Calculated properties

1. Sc4AlInN6 (scandium aluminum indium nitride) in Cmmm, no. 65: GGA-PBEsol calculated minimum direct band gap 0.437 eV